Computed values

With PET-MAD-S 1.6 (machine-learned potential), we obtain for In3GaAsSb3 (space group Amm2) a bulk modulus of 47 GPa. Calculations on Fe<sub>2</sub>O<sub>4</sub>Zr (space group #227) with PET-OMat-S (machine-learned potential) yield a bulk modulus of 142 GPa. Calculations on CuSc (space group #221) (lattice fixed to that of ScAg) with GGA-PBEsol yield a bulk modulus of 47 GPa. With GGA-PBEsol, we obtain for cubic BaTiO3 (space group Pm-3m) a bulk modulus of 180 GPa. Measurements on BaTiO3 (Pm-3m) find a bulk modulus of 200 GPa (cubic perovskite). With MACE-MPA-0+D3(BJ) (machine-learned potential), we obtain for AlInO<sub>6</sub>Sc<sub>2</sub> (space group #146) a bulk modulus of 181 GPa. With optB88-vdW, we obtain for KSb<sub>2</sub> (space group #227) (lattice fixed to that of KBi<sub>2</sub>) a bulk modulus of 21 GPa. With AM05, we obtain for B2 HfRu a bulk modulus of 217 GPa. With PBE+D3(BJ), we obtain for Al<sub>4</sub>S<sub>2</sub>SeTe (space group #156) a bulk modulus of 32 GPa.